First-principles data

Task: estimate the rev-vdW-DF2 result for solid Mn(C5H4tBu)2 (molecular solid crystallizing in P21/c, primitive cell containing 2 formula units).
Answer: mean Mn-C bond length 2.121 angstrom, shortest non-bonded C...H distance between molecules 2.67 angstrom, closest intermolecular H···H contact 2.16 angstrom and closest intermolecular C···C contact 3.66 angstrom